Relaxed structures from a DFT study of these cases:
- a Si vacancy with added H near the interface of amorphous SiO2 on amorphous InGaZnO4
- a Si vacancy near the interface of amorphous SiO2 on amorphous InGaZnO4

They can include metastable forms and reference structures, such as a clean host or a free molecule. Learned potentials proposed many of the starting structures, and made any amorphous part.

A periodic cell (Ga20In20O150Si34Zn20, charge +1, net moment 1 μB), relaxed in r2SCAN:
244
Lattice="11 0 0 0 11 0 0 0 26.3236" pbc="T T T"
O 4.738 10.345 0.006
Si 9.279 10.111 0.072
O 7.586 10.004 0.153
O 9.733 0.584 0.389
O 6.698 1.936 0.422
Zn 0.425 5.831 0.535
O 1.518 7.534 0.504
Zn 8.822 2.182 0.586
O 4.604 3.787 0.561
Ga 6.253 0.196 0.718
O 2.13 2.562 0.7
O 2.105 10.481 0.814
In 5.363 5.84 0.89
O 9.521 6.079 0.948
O 6.605 7.509 1.114
O 9.97 9.08 1.15
In 8.593 7.606 1.869
Ga 0.893 8.763 1.893
Zn 2.989 3.919 1.959
O 9.039 3.309 2.128
In 1.915 1.06 2.18
O 1.066 4.799 2.154
O 6.034 10.813 2.481
O 4.291 5.46 2.668
Zn 4.613 9.411 2.708
Ga 10.686 3.675 2.807
O 2.703 8.495 2.831
O 5.978 2.894 3.147
O 10.945 7.535 3.083
O 0.713 10.272 3.157
O 0.44 2.069 3.27
O 3.513 10.967 3.349
O 3.137 2.555 3.414
Zn 7.845 2.587 3.424
O 8.13 8.572 3.642
Zn 3.661 7.032 3.747
Ga 5.553 4.566 3.769
Zn 7.452 10.349 3.796
O 7.012 5.69 3.89
Zn 0.82 5.969 3.851
In 5.047 1.25 4.019
O 8.54 0.925 4.144
Ga 2.247 9.879 4.146
O 5.121 8.271 4.281
O 10.344 4.628 4.42
In 10.62 0.658 4.587
In 9.94 8.247 4.774
Zn 6.841 7.46 4.851
O 2.398 6.206 4.959
Ga 2.528 2.216 5.142
O 6.251 10.941 5.271
O 1.69 0.574 5.412
O 4.78 4.617 5.435
In 8.394 4.984 5.354
O 7.307 3.197 5.543
O 2.597 9.081 5.726
O 10.051 10.015 5.755
O 4.202 1.845 5.922
O 8.61 6.988 5.854
Zn 5.104 9.403 5.952
O 1.813 3.62 6.109
O 0.207 7.192 6.136
O 10.139 1.928 6.22
Zn 10.871 3.726 6.18
In 7.95 1.246 6.284
Ga 3.137 4.964 6.257
Ga 1.955 7.553 6.512
Ga 5.646 3.545 6.742
O 6.221 8.003 6.936
O 9.509 4.807 7.243
In 2.059 10.551 7.285
O 3.172 6.452 7.414
Ga 9.987 6.69 7.464
O 6.173 1.882 7.558
O 4.269 10.179 7.555
Ga 4.567 1.003 7.71
O 6.601 4.922 7.67
Zn 9.897 9.973 7.684
O 3.95 3.959 7.784
O 7.895 10.679 7.848
Zn 5.351 6.521 8.009
Ga 7.458 8.822 8.029
Zn 10.529 1.772 8.221
O 1.692 8.665 8.244
O 8.633 2.199 8.331
O 9.207 8.204 8.27
O 0.322 0.019 8.409
O 2.819 1.298 8.377
Ga 8.004 3.974 8.548
Ga 2.552 3.104 8.6
O 0.406 6.217 8.724
O 0.713 3.293 8.828
Ga 7.115 1.179 9.213
In 2.309 6.99 9.418
O 4.463 7.551 9.475
Ga 10.831 4.737 9.603
O 5.176 0.652 9.658
In 4.79 9.577 9.701
O 8.986 4.959 9.818
O 6.843 8.889 9.773
O 6.891 3.063 9.868
Zn 0.911 9.608 9.924
O 3.35 3.133 10.371
Zn 5.235 3.846 10.49
O 6.171 5.684 10.725
O 2.886 10.123 10.744
O 10.323 10.215 10.841
O 7.719 0.467 10.861
O 3.277 5.803 10.853
In 3.216 1.135 10.955
O 1.331 8.01 11.136
In 8.391 9.438 11.064
Ga 7.964 5.754 11.157
O 9.825 2.378 11.346
O 0.478 4.954 11.34
Ga 4.8 6.768 11.277
Zn 2.329 4.307 11.565
O 8.78 7.318 11.684
Ga 10.62 0.779 11.8
In 7.794 2.404 11.751
O 1.337 1.454 11.967
O 4.771 8.58 11.971
O 5.741 2.775 12.169
Zn 10.326 3.846 12.52
O 8 4.453 12.501
In 0.279 6.829 12.488
In 2.654 8.909 12.642
O 3.702 1.447 13.088
O 4.805 5.835 13.245
O 7.4 9.28 13.265
Ga 5.582 9.618 13.315
O 2.315 6.877 13.447
O 9.887 10.909 13.368
O 5.991 0.449 13.474
Si 5.216 1.921 13.456
O 2.593 4.216 13.485
Zn 8.422 7.671 13.643
O 10.327 5.442 13.722
O 10.308 8.262 13.737
O 1.327 9.995 13.803
O 8.284 1.971 13.943
In 1.891 2.136 13.942
Si 3.286 5.646 13.929
Zn 7.927 0.081 14.001
In 6.476 4.633 13.962
O 10.862 2.713 14.06
Si 10.783 9.763 14.152
O 4.11 9.332 14.41
O 5.498 2.952 14.672
O 7.973 6.146 14.746
Si 9.501 2.471 14.902
Si 9.421 5.402 15.064
O 8.966 3.9 15.467
O 3.533 5.674 15.525
O 10.275 9.938 15.707
O 2.197 1.847 15.888
Si 4.123 9.676 16.021
O 9.842 1.504 16.146
O 5.367 10.703 16.151
O 10.332 5.987 16.259
O 7.86 10.919 16.36
Si 9.491 0.003 16.628
O 2.789 10.357 16.599
O 4.514 8.358 16.844
O 7.926 8.097 16.903
Si 3.295 5.114 17.021
Si 2.454 0.884 17.12
Si 6.461 0.277 17.179
O 4.165 3.77 17.17
O 1.69 4.947 17.253
O 6.321 6.383 17.27
O 6.199 1.862 17.366
Si 0.234 5.628 17.552
O 7.748 7.081 17.552
Si 5.086 7.292 17.908
O 3.727 1.367 18.027
Si 4.834 2.544 17.976
O 1.192 0.843 18.128
O 3.915 6.187 18.088
O 0.483 7.071 18.238
O 9.819 10.773 18.177
O 10.373 4.644 18.503
O 6.436 10.527 18.612
Si 10.861 0.717 19.012
O 10.061 2.109 19.205
O 5.692 8.071 19.204
O 5.282 3.078 19.438
O 2.535 8.211 19.519
Si 10.227 3.616 19.74
Si 1.117 7.435 19.665
Si 5.823 9.606 19.797
O 4.304 9.995 20.21
O 0.209 0.066 20.436
O 3.033 3.965 20.407
O 1.374 6.072 20.475
O 0.131 8.422 20.483
O 0.55 3.605 20.65
Si 4.616 3.856 20.675
O 8.985 4.07 20.691
O 5.147 5.385 20.815
Si 3.281 8.892 20.796
Si 1.713 4.615 21.055
O 6.671 9.767 21.156
Si 0.563 9.759 21.308
O 4.014 7.718 21.657
O 2.147 9.652 21.658
O 4.89 3.049 22.044
Si 4.951 6.448 22.023
Si 8.745 3.957 22.288
O 6.437 6.959 22.351
O 7.468 3.027 22.573
O 1.862 4.781 22.648
O 10.786 9.831 22.698
Si 6.698 10.359 22.696
O 6.001 0.821 22.784
O 8.853 8.042 22.809
Si 6.03 2.414 22.995
O 10.103 3.43 22.985
O 8.478 5.414 23.011
O 8.279 10.606 23.01
Si 7.793 6.895 23.19
O 4.306 5.632 23.293
Si 9.379 9.485 23.37
O 6.049 9.354 23.761
Si 2.859 5.117 23.864
O 5.69 2.824 24.529
Si 10.528 3.463 24.556
O 2.301 6.401 24.697
O 0.705 2.384 24.795
O 2.921 3.753 24.753
O 7.509 6.949 24.795
O 9.626 9.444 24.958
O 2.958 0.97 25.106
O 10.867 4.96 25.135
O 2.792 9.137 25.057
O 9.096 3.199 25.311
Si 2.213 2.418 25.406
In 8.661 5.297 25.604
In 6.142 8.499 25.6
Si 2.711 7.624 25.685
Si 3.13 10.524 25.875
Si 5.902 3.228 26.082
O 4.265 7.319 26.151
O 6.821 4.581 26.252

A periodic cell (Ga20In20O150Si34Zn20, charge +1, net moment 1 μB), relaxed in r2SCAN:
244
Lattice="11 0 0 0 11 0 0 0 26.3236" pbc="T T T"
O 4.787 10.316 0.013
Si 9.325 10.088 0.079
O 7.632 9.981 0.164
O 9.782 0.559 0.399
O 6.747 1.911 0.458
O 1.556 7.515 0.516
Zn 8.866 2.151 0.622
O 4.65 3.756 0.591
Zn 0.465 5.815 0.556
Ga 6.296 0.169 0.734
O 2.171 2.547 0.725
O 2.148 10.467 0.828
In 5.404 5.811 0.906
O 9.56 6.055 0.973
O 6.652 7.474 1.128
O 10.01 9.053 1.156
In 8.635 7.587 1.894
Ga 0.916 8.749 1.904
Zn 3.013 3.91 1.983
O 9.053 3.299 2.149
In 1.926 1.048 2.195
O 1.087 4.788 2.181
O 6.048 10.8 2.494
O 4.307 5.452 2.676
Zn 4.62 9.41 2.718
Ga 10.698 3.675 2.83
O 2.709 8.49 2.844
O 10.954 7.527 3.097
O 5.988 2.893 3.164
O 0.725 10.272 3.159
O 0.45 2.066 3.281
O 3.148 2.55 3.434
Zn 7.853 2.586 3.444
O 3.524 10.962 3.361
O 8.149 8.574 3.652
Ga 5.566 4.564 3.787
Zn 3.673 7.025 3.75
Zn 7.454 10.344 3.82
O 7.023 5.692 3.901
Zn 0.828 5.964 3.873
In 5.049 1.252 4.033
O 8.544 0.921 4.169
Ga 2.252 9.877 4.155
O 5.127 8.269 4.283
O 10.348 4.628 4.441
In 10.626 0.664 4.602
In 9.952 8.246 4.79
Zn 6.846 7.466 4.858
O 2.408 6.213 4.969
Ga 2.531 2.225 5.159
O 6.245 10.942 5.283
O 1.695 0.581 5.418
O 4.78 4.625 5.445
In 8.399 4.995 5.375
O 7.309 3.211 5.558
O 2.614 9.086 5.733
O 10.114 10.009 5.768
O 4.204 1.855 5.934
O 8.611 7.001 5.87
Zn 5.085 9.407 5.956
O 1.812 3.628 6.127
O 0.212 7.177 6.15
O 10.136 1.938 6.237
Zn 10.869 3.737 6.21
In 7.947 1.265 6.303
Ga 3.138 4.976 6.27
Ga 1.955 7.567 6.521
Ga 5.642 3.565 6.761
O 6.211 8.014 6.934
O 9.504 4.824 7.271
In 2.053 10.566 7.289
O 3.166 6.464 7.427
Ga 9.987 6.708 7.487
O 6.169 1.899 7.567
O 4.261 10.194 7.563
Ga 4.558 1.02 7.721
O 6.595 4.952 7.675
Zn 9.902 9.991 7.691
O 3.946 3.973 7.795
O 7.916 10.693 7.835
Zn 5.343 6.545 8.032
Ga 7.453 8.845 8.008
Zn 10.512 1.79 8.239
O 1.679 8.682 8.241
O 9.2 8.226 8.275
O 0.321 0.044 8.422
O 2.807 1.318 8.374
O 8.617 2.232 8.352
Ga 2.534 3.123 8.602
Ga 7.991 4.011 8.569
O 0.693 3.317 8.84
O 0.388 6.237 8.758
Ga 7.086 1.238 9.233
In 2.299 7.009 9.421
O 4.444 7.566 9.494
Ga 10.801 4.753 9.629
O 5.167 0.675 9.658
O 6.825 8.927 9.749
In 4.771 9.597 9.699
O 6.856 3.115 9.874
O 8.958 4.979 9.857
Zn 0.921 9.659 9.937
O 3.322 3.16 10.373
Zn 5.199 3.885 10.515
O 6.144 5.722 10.763
O 2.882 10.162 10.751
O 10.319 10.273 10.843
O 7.719 0.533 10.862
O 3.241 5.815 10.872
In 3.202 1.171 10.976
In 8.384 9.5 10.998
O 1.348 8.059 11.128
Ga 7.939 5.786 11.204
Ga 4.756 6.774 11.318
O 9.775 2.46 11.374
O 0.442 4.984 11.367
Zn 2.289 4.31 11.578
O 8.842 7.354 11.599
Ga 10.59 0.859 11.77
In 7.74 2.476 11.772
O 1.298 1.55 11.951
O 4.758 8.59 11.979
O 5.668 2.728 12.138
In 0.259 6.884 12.439
Zn 10.265 3.919 12.559
O 7.91 4.497 12.56
In 2.659 8.928 12.658
O 3.647 1.435 13.107
O 7.429 9.382 13.143
O 4.702 5.822 13.319
Ga 5.599 9.626 13.302
O 9.92 0.026 13.377
O 5.955 0.456 13.506
Si 5.164 1.915 13.455
O 2.494 4.218 13.499
O 2.248 6.898 13.476
Zn 8.519 7.807 13.51
O 10.162 5.594 13.678
O 10.373 8.383 13.686
O 1.382 10.12 13.768
Zn 7.932 0.137 13.941
O 8.234 2.029 13.973
In 1.832 2.139 13.956
Si 3.183 5.64 13.982
O 10.816 2.835 14.131
In 6.408 4.666 14.097
Si 10.84 9.878 14.123
O 4.143 9.299 14.418
O 7.459 6.55 14.519
O 5.441 2.938 14.668
Si 9.431 2.564 14.93
Si 9.649 5.447 15.194
O 8.871 4.036 15.417
O 3.296 5.61 15.599
O 8.522 6.621 15.559
O 10.389 10.06 15.69
O 2.198 1.787 15.888
Si 4.161 9.621 16.027
O 9.755 1.605 16.192
O 10.869 5.636 16.193
O 5.418 10.62 16.185
O 7.911 10.846 16.34
O 5.987 5.523 16.385
Si 9.527 0.056 16.616
O 2.834 10.299 16.62
O 4.554 8.27 16.819
Si 2.489 0.836 17.122
Si 3.39 5.013 17.096
Si 6.531 0.2 17.184
O 4.302 3.695 17.154
O 6.481 6.409 17.252
O 6.274 1.782 17.385
O 1.883 4.704 17.62
Si 0.446 5.442 17.677
Si 5.122 7.258 17.919
O 3.776 1.312 18.014
Si 4.909 2.462 17.99
O 1.241 0.806 18.149
O 4.027 6.107 18.139
O 0.6 6.949 18.249
O 9.852 10.78 18.159
O 10.403 4.583 18.56
O 6.533 10.457 18.62
Si 10.907 0.672 19.028
O 5.804 8.002 19.181
O 10.108 2.055 19.268
O 5.328 2.997 19.461
O 2.619 8.146 19.512
Si 1.206 7.363 19.675
Si 10.266 3.559 19.804
Si 5.919 9.537 19.8
O 4.392 9.917 20.191
O 0.252 10.989 20.437
O 3.088 3.883 20.461
O 1.469 6.022 20.517
O 0.209 8.355 20.471
O 0.596 3.566 20.701
Si 4.673 3.778 20.705
O 9.019 4.016 20.742
O 5.209 5.308 20.837
Si 3.359 8.832 20.791
Si 1.776 4.557 21.096
O 6.746 9.7 21.167
Si 0.631 9.689 21.306
O 2.221 9.598 21.641
O 4.091 7.659 21.651
Si 5.015 6.384 22.036
O 4.952 2.979 22.074
Si 8.791 3.908 22.34
O 6.501 6.897 22.358
O 7.522 2.973 22.634
O 1.912 4.734 22.688
O 10.863 9.749 22.703
Si 6.774 10.302 22.705
O 6.069 0.758 22.803
O 8.915 7.989 22.829
Si 6.084 2.349 23.035
O 10.156 3.388 23.024
O 8.357 10.558 22.999
O 8.527 5.366 23.061
Si 7.846 6.852 23.218
O 4.361 5.589 23.31
Si 9.448 9.433 23.378
O 6.13 9.293 23.767
Si 2.912 5.088 23.893
O 5.724 2.751 24.564
Si 10.583 3.434 24.593
O 2.356 6.383 24.709
O 0.761 2.357 24.821
O 2.979 3.733 24.79
O 7.556 6.92 24.819
O 9.682 9.421 24.967
O 3.014 0.952 25.128
O 2.835 9.117 25.073
O 10.919 4.934 25.162
Si 2.267 2.397 25.433
O 9.153 3.172 25.351
In 8.704 5.265 25.633
In 6.189 8.469 25.622
Si 2.753 7.605 25.703
Si 3.175 10.503 25.893
Si 5.942 3.193 26.108
O 6.854 4.553 26.249
O 4.307 7.298 26.174

A periodic cell (Ga20In20O150Si34Zn20, charge +1, net moment 1 μB), relaxed in r2SCAN:
244
Lattice="11 0 0 0 11 0 0 0 26.3236" pbc="T T T"
Si 9.299 10.078 0.099
O 4.752 10.294 0.06
O 7.607 9.964 0.173
O 9.743 0.55 0.434
O 6.729 1.905 0.418
O 1.546 7.491 0.506
Zn 8.845 2.155 0.647
O 4.637 3.74 0.565
Zn 0.446 5.801 0.587
Ga 6.285 0.169 0.723
O 2.16 2.526 0.727
O 2.094 10.44 0.805
In 5.4 5.79 0.892
O 9.537 6.036 0.992
O 6.63 7.465 1.16
O 9.994 9.036 1.162
In 8.622 7.579 1.914
Ga 0.928 8.744 1.889
Zn 3.017 3.896 1.975
In 1.908 1.028 2.192
O 9.057 3.272 2.197
O 1.091 4.772 2.2
O 6.081 10.814 2.487
O 4.334 5.429 2.675
Zn 4.643 9.404 2.673
O 2.72 8.476 2.82
Ga 10.707 3.66 2.863
O 10.983 7.5 3.088
O 0.747 10.27 3.138
O 6.037 2.899 3.172
O 0.463 2.055 3.307
O 3.534 10.956 3.293
O 3.169 2.561 3.434
Zn 7.89 2.536 3.512
Zn 3.695 7.02 3.725
O 8.195 8.576 3.694
Ga 5.598 4.566 3.792
O 7.063 5.688 3.932
Zn 0.858 5.948 3.904
Zn 7.431 10.325 3.859
In 5.051 1.25 3.977
Ga 2.277 9.868 4.129
O 8.589 0.857 4.244
O 5.156 8.259 4.221
O 10.389 4.593 4.495
In 10.682 0.646 4.644
In 10.016 8.221 4.794
Zn 6.857 7.459 4.862
O 2.462 6.202 4.971
Ga 2.598 2.262 5.175
O 6.175 10.936 5.255
O 1.797 0.606 5.372
In 8.439 5.005 5.402
O 4.818 4.646 5.463
O 7.351 3.2 5.576
O 2.704 9.069 5.699
O 10.619 9.887 5.779
O 4.313 1.963 5.906
O 8.662 7.024 5.911
Zn 5.045 9.382 5.915
O 0.273 7.081 6.142
O 1.897 3.632 6.226
O 10.18 1.9 6.298
Zn 10.917 3.699 6.284
Ga 3.199 5.006 6.297
In 7.979 1.268 6.35
Ga 1.998 7.573 6.518
Ga 5.679 3.533 6.726
O 6.211 7.964 6.861
In 2.022 10.543 7.228
O 9.52 4.814 7.296
O 3.233 6.478 7.441
O 8.157 10.493 7.447
Ga 10.058 6.682 7.509
Ga 4.551 1.005 7.642
O 6.19 1.854 7.591
Zn 10.035 9.886 7.633
O 4.29 10.181 7.555
O 6.609 4.946 7.661
Ga 7.527 8.792 7.85
O 4.035 3.972 7.934
Zn 5.379 6.619 8.084
O 2.79 1.317 8.154
O 1.693 8.664 8.202
Zn 10.45 1.718 8.324
O 9.253 8.165 8.344
O 8.565 2.242 8.399
O 0.349 0.016 8.462
Ga 2.494 3.058 8.553
Ga 8.015 4.048 8.568
O 0.653 3.276 8.804
O 0.453 6.191 8.764
Ga 6.915 1.444 9.355
In 2.335 7.009 9.428
O 4.412 7.664 9.537
Ga 10.836 4.718 9.637
O 6.865 9.025 9.569
O 5.092 0.74 9.655
In 4.804 9.662 9.691
O 6.748 3.279 9.902
Zn 4.999 4.197 9.936
O 9 4.946 9.893
Zn 1.034 9.744 9.964
O 3.266 3.093 10.318
O 6.202 5.94 10.552
O 7.782 0.596 10.738
O 3.45 5.687 10.73
In 8.506 9.51 10.744
O 2.913 10.242 10.81
O 10.419 10.285 10.912
O 1.39 8.044 11.106
In 3.42 1.226 11.172
Ga 7.929 5.82 11.158
O 0.548 4.972 11.339
O 9.784 2.447 11.431
Ga 4.811 6.835 11.355
Zn 2.389 4.293 11.559
O 8.862 7.354 11.628
In 7.722 2.563 11.797
Ga 10.642 0.861 11.872
O 1.359 1.569 12.041
O 5.673 2.249 12.088
O 4.732 8.629 12.081
In 0.275 6.855 12.42
O 7.75 4.587 12.543
Zn 10.496 3.821 12.563
O 7.344 9.772 12.578
In 2.621 8.967 12.668
O 3.692 1.353 13.331
O 4.771 5.91 13.281
O 2.285 6.879 13.405
O 9.882 10.98 13.435
O 2.594 4.22 13.478
Ga 5.463 9.632 13.507
Si 5.242 1.85 13.587
Zn 8.578 7.592 13.564
O 10.328 5.443 13.681
O 10.383 8.31 13.705
O 7.183 8.909 13.844
O 1.32 10.096 13.819
Zn 7.927 0.189 13.905
O 8.262 2.069 13.94
Si 3.248 5.662 13.936
O 5.939 0.386 13.985
In 1.888 2.144 14.042
O 10.86 2.725 14.158
In 6.481 4.844 14.206
Si 10.784 9.815 14.175
O 3.953 9.306 14.529
O 5.52 3.067 14.599
O 8.118 6.241 14.838
Si 9.465 2.498 14.946
Si 9.505 5.412 15.086
O 8.968 3.94 15.511
O 3.411 5.652 15.55
O 10.269 9.937 15.732
O 2.1 1.992 16.019
Si 3.9 9.65 16.128
O 9.722 1.491 16.178
O 10.498 5.92 16.243
O 5.935 5.571 16.349
O 5.29 10.397 16.435
O 7.816 10.806 16.421
O 2.618 10.472 16.609
O 6.12 6.828 16.724
Si 9.437 10.97 16.653
Si 3.301 5.007 17.033
O 3.966 8.279 16.975
O 4.145 3.649 17.106
Si 2.354 0.977 17.208
Si 6.439 0.154 17.251
O 6.121 1.74 17.323
O 1.727 4.843 17.385
Si 0.277 5.551 17.602
Si 4.869 7.328 17.88
Si 4.809 2.471 17.979
O 3.664 1.341 18.119
O 4.006 6.006 18.14
O 1.115 0.946 18.233
O 9.795 10.752 18.201
O 0.511 6.997 18.287
O 10.358 4.586 18.522
O 6.527 10.544 18.75
Si 10.779 0.708 19.08
O 5.704 8.049 19.061
O 9.939 2.072 19.313
O 5.302 3.077 19.398
O 2.576 8.094 19.572
Si 1.133 7.359 19.715
Si 10.21 3.586 19.786
Si 5.855 9.537 19.814
O 4.328 9.909 20.204
O 3.059 3.923 20.429
O 0.158 0.017 20.48
O 1.358 6.005 20.546
O 0.158 8.376 20.504
O 0.57 3.527 20.645
Si 4.648 3.82 20.667
O 9.017 4.111 20.763
O 5.178 5.349 20.83
Si 3.305 8.829 20.829
Si 1.725 4.537 21.082
O 6.664 9.605 21.201
Si 0.574 9.716 21.329
O 4.061 7.676 21.699
O 2.168 9.624 21.651
O 4.948 2.988 22.015
Si 4.981 6.388 22.058
Si 8.777 3.921 22.351
O 6.466 6.887 22.405
O 7.513 2.964 22.602
O 6.038 0.754 22.75
O 1.876 4.684 22.678
O 10.826 9.759 22.736
Si 6.72 10.28 22.71
O 8.888 7.976 22.848
Si 6.066 2.346 22.987
O 10.139 3.391 23.032
O 8.306 10.535 22.991
O 8.493 5.356 23.118
O 4.323 5.556 23.303
Si 7.817 6.848 23.253
Si 9.408 9.429 23.393
O 6.072 9.317 23.809
Si 2.874 5.057 23.882
O 5.701 2.746 24.519
Si 10.566 3.416 24.604
O 2.329 6.362 24.69
O 0.738 2.329 24.827
O 2.95 3.707 24.786
O 7.54 6.933 24.854
O 9.646 9.426 24.979
O 3 0.928 25.132
O 2.831 9.091 25.066
O 10.91 4.912 25.184
Si 2.246 2.37 25.435
O 9.137 3.155 25.363
In 8.699 5.257 25.637
In 6.165 8.46 25.647
Si 2.739 7.576 25.69
Si 3.148 10.476 25.895
Si 5.923 3.182 26.066
O 6.836 4.543 26.211
O 4.293 7.265 26.16

A periodic cell (Ga20In20O150Si34Zn20, charge +1, net moment 1 μB), relaxed in r2SCAN:
244
Lattice="11 0 0 0 11 0 0 0 26.3236" pbc="T T T"
O 4.764 10.331 0.041
Si 9.32 10.122 0.103
O 7.627 10.01 0.17
O 6.725 1.931 0.409
O 9.772 0.588 0.456
O 1.551 7.516 0.513
Zn 8.844 2.184 0.597
O 4.647 3.79 0.573
Zn 0.462 5.815 0.564
Ga 6.282 0.195 0.733
O 2.165 2.55 0.723
O 2.122 10.469 0.826
In 5.4 5.838 0.92
O 9.559 6.062 0.976
O 6.64 7.508 1.135
O 10.003 9.069 1.164
In 8.631 7.596 1.884
Ga 0.914 8.75 1.9
Zn 3.01 3.91 1.98
In 1.919 1.048 2.195
O 9.048 3.295 2.151
O 1.079 4.779 2.182
O 6.051 10.811 2.495
O 4.303 5.446 2.68
Zn 4.626 9.405 2.71
Ga 10.694 3.659 2.832
O 2.715 8.485 2.834
O 10.954 7.524 3.091
O 5.986 2.874 3.154
O 0.723 10.263 3.166
O 0.454 2.058 3.3
O 3.149 2.543 3.434
Zn 7.852 2.563 3.439
O 3.523 10.956 3.359
O 8.139 8.557 3.655
Ga 5.557 4.543 3.782
Zn 3.667 7.021 3.752
Zn 7.454 10.33 3.816
O 7.014 5.667 3.908
Zn 0.81 5.954 3.876
In 5.052 1.236 4.036
O 8.544 0.903 4.168
Ga 2.256 9.865 4.15
O 5.129 8.258 4.283
O 10.342 4.604 4.446
In 10.623 0.643 4.607
In 9.943 8.233 4.782
Zn 6.844 7.44 4.857
O 2.405 6.186 4.956
Ga 2.529 2.202 5.155
O 6.249 10.921 5.289
O 1.693 0.56 5.427
O 4.775 4.591 5.442
In 8.388 4.955 5.377
O 7.295 3.17 5.557
O 2.601 9.06 5.723
O 10.079 9.992 5.775
O 4.203 1.831 5.941
O 8.609 6.966 5.862
Zn 5.098 9.377 5.965
O 1.812 3.6 6.132
O 0.203 7.147 6.117
O 10.129 1.903 6.248
Zn 10.865 3.702 6.211
In 7.94 1.228 6.308
Ga 3.135 4.951 6.261
Ga 1.946 7.535 6.5
Ga 5.626 3.512 6.75
O 6.214 7.978 6.953
O 9.497 4.783 7.269
In 2.044 10.525 7.29
O 3.163 6.439 7.409
Ga 9.971 6.675 7.451
O 6.162 1.859 7.581
O 4.252 10.149 7.562
Ga 4.56 0.97 7.727
O 6.58 4.889 7.685
Zn 9.883 9.954 7.699
O 3.942 3.945 7.795
O 7.884 10.655 7.87
Zn 5.341 6.493 8.031
Ga 7.449 8.795 8.05
O 1.652 8.638 8.214
Zn 10.502 1.745 8.252
O 9.199 8.184 8.272
O 2.804 1.275 8.388
O 8.607 2.181 8.361
O 0.309 10.998 8.435
Ga 2.53 3.09 8.583
Ga 7.959 3.947 8.587
O 0.374 6.202 8.71
O 0.69 3.274 8.815
Ga 7.096 1.146 9.24
In 2.278 6.976 9.395
O 4.443 7.52 9.485
Ga 10.777 4.718 9.563
O 5.158 0.611 9.662
In 4.778 9.537 9.718
O 8.938 4.932 9.848
O 6.834 8.85 9.795
O 6.849 3.025 9.909
Zn 0.862 9.583 9.916
O 3.321 3.092 10.366
Zn 5.185 3.811 10.481
O 6.141 5.641 10.727
O 2.852 10.065 10.713
O 3.223 5.745 10.782
O 7.683 0.445 10.895
In 3.127 1.083 10.888
O 10.28 10.178 10.868
O 1.282 7.991 11.098
In 8.352 9.409 11.108
Ga 7.922 5.702 11.219
O 9.763 2.336 11.34
O 0.418 4.925 11.298
Ga 4.738 6.694 11.288
Zn 2.26 4.274 11.519
Ga 10.573 0.748 11.821
In 7.752 2.382 11.79
O 8.79 7.245 11.756
O 1.282 1.447 11.921
O 4.714 8.507 12.001
O 5.688 2.739 12.239
In 0.172 6.818 12.4
Zn 10.31 3.795 12.493
O 7.945 4.428 12.581
In 2.599 8.887 12.627
O 3.622 1.291 13.023
O 4.679 5.751 13.134
O 7.38 9.236 13.21
O 5.951 0.34 13.436
Si 5.116 1.762 13.443
O 2.501 4.19 13.444
O 2.227 6.864 13.399
Ga 5.548 9.498 13.352
O 9.817 10.867 13.393
O 10.407 5.369 13.706
Zn 8.413 7.698 13.731
O 10.309 8.226 13.749
O 1.278 10.015 13.758
In 1.877 2.119 13.915
In 6.236 4.39 13.902
Si 3.188 5.628 13.867
Zn 7.875 0.061 13.998
O 8.21 1.971 14.034
O 10.816 2.577 13.978
Si 10.754 9.734 14.156
O 4.042 9.366 14.427
O 5.278 2.726 14.708
Si 9.512 2.405 14.92
O 8.347 6.239 15.002
Si 9.737 5.287 15.159
O 7.072 5.621 15.368
O 3.506 5.689 15.451
O 9.181 3.85 15.575
O 6.462 8.079 15.624
O 10.279 9.861 15.724
O 2.112 2.21 15.907
Si 4.017 9.856 15.994
O 9.87 1.417 16.139
O 10.788 5.842 16.226
O 5.373 10.723 16.183
O 2.714 10.707 16.364
O 7.883 10.837 16.423
Si 9.518 10.934 16.655
O 6.603 7.76 16.908
Si 3.561 5.195 16.981
O 4.095 8.639 17.049
Si 2.433 1.164 17.063
O 4.439 3.861 17.072
Si 6.49 0.279 17.202
O 6.3 1.873 17.366
O 2.038 5.054 17.526
Si 0.507 5.596 17.647
Si 5.126 7.679 17.808
Si 4.957 2.613 17.938
O 4.442 6.243 17.873
O 3.753 1.532 17.955
O 1.219 1.025 18.119
O 9.917 10.753 18.194
O 0.546 7.068 18.314
O 10.597 4.577 18.512
O 6.422 10.608 18.671
Si 10.92 0.75 19.016
O 5.729 8.162 19.229
O 10.055 2.094 19.273
O 5.355 3.133 19.42
O 2.606 8.127 19.629
Si 10.335 3.598 19.773
Si 1.148 7.422 19.756
Si 5.853 9.678 19.866
O 4.326 10.009 20.298
O 0.351 0.078 20.409
O 3.113 4.049 20.388
O 0.173 8.446 20.534
O 1.32 6.048 20.575
O 0.656 3.524 20.691
Si 4.691 3.896 20.668
O 9.108 4.141 20.7
O 5.241 5.413 20.853
Si 3.336 8.872 20.882
Si 1.773 4.594 21.089
O 6.721 9.822 21.207
Si 0.624 9.791 21.334
O 2.191 9.63 21.73
O 4.088 7.723 21.752
O 4.94 3.06 22.026
Si 5.032 6.449 22.08
Si 8.819 3.999 22.289
O 6.51 6.984 22.402
O 7.519 3.086 22.539
O 1.956 4.732 22.678
O 10.814 9.924 22.7
O 6.055 0.867 22.826
O 8.92 8.089 22.84
Si 6.74 10.401 22.752
Si 6.09 2.464 22.992
O 10.155 3.439 23.002
O 8.564 5.45 23.031
O 8.316 10.649 23.073
Si 7.877 6.927 23.224
O 4.391 5.611 23.338
Si 9.433 9.537 23.401
O 6.081 9.392 23.805
Si 2.937 5.095 23.896
O 5.757 2.893 24.52
Si 10.574 3.459 24.574
O 2.361 6.384 24.709
O 0.749 2.378 24.812
O 2.98 3.735 24.79
O 7.59 6.973 24.828
O 9.702 9.489 24.983
O 2.998 0.957 25.129
O 2.827 9.124 25.075
O 10.912 4.952 25.16
O 9.137 3.192 25.321
Si 2.255 2.405 25.429
In 8.708 5.292 25.624
In 6.182 8.498 25.625
Si 2.75 7.61 25.701
Si 3.159 10.509 25.897
Si 5.945 3.243 26.09
O 4.305 7.315 26.176
O 6.872 4.588 26.29
